Q: What does PBEsol give for Cs2SnF6(11-20) [P-3m1, no. 164] (6.3-Å-thick slab)?
A: The ionisation energy is 7.70 eV.

Q: What does PBE give for the (001) surface of KNa2AuO2 [Pnnm] (4.0 Å film)?
A: The ionisation energy is 2.22 eV.

Q: What does PBE+D3(BJ) give for a (110) surface slab of InSb (ca. 12 Å thick)?
A: The ionisation energy is 4.39 eV.

Q: What does revPBE+D3(BJ) give for a two-dimensional (2D) nanosheet of CdCl2-type MgCl2 (2-layer-thick film)?
A: The ionisation energy is 8.13 eV.

In experiments on Bi2O2Se (I4/mmm), the ionisation energy is 5.1 eV (n-type, valence band level).
Task: estimate the HSE06 result for Bi2O2Se(100) [I4/mmm, no. 139] (7.9-Å-thick slab).
Answer: ionisation energy 5.43 eV

Q: What does HSE06@PBE give for CaCdS2O8(010) [Amm2, no. 38] (10.4-Å-thick slab)?
A: The ionisation energy is 8.90 eV.

In the lab, SnO (P4/nmm) shows an ionisation energy of 4.65 eV (film, p-type, measured in air, photoelectron spectroscopy in air).
Q: What does r²SCAN give for a two-dimensional (2D) nanosheet of romarchite (SnO) (1-layer)?
A: The ionisation energy is 5.71 eV.

Q: What does PBEsol give for RbKCl2(11-20) [R-3m, no. 166] (9.0-Å-thick slab)?
A: The ionisation energy is 5.76 eV.

Task: estimate the r²SCAN+D3(BJ) result for ilmenite-type KSbO3(10-11) (13.6-Å-thick slab).
Answer: ionisation energy 5.03 eV

Q: What does PBE give for a two-dimensional (2D) nanosheet of HfNBr [Pmmn, no. 59] (1-layer)?
A: The ionisation energy is 6.10 eV.

Q: What does r²SCAN+rVV10 give for a two-dimensional (2D) nanosheet of GeBiSbTe4 [R3m, no. 160] (1-layer) (remark: doubtful)?
A: The ionisation energy is 5.18 eV.

Q: What does PBEsol give for orthorhombic ZnSiN2(100) (10.5-Å-thick slab)?
A: The ionisation energy is 5.61 eV.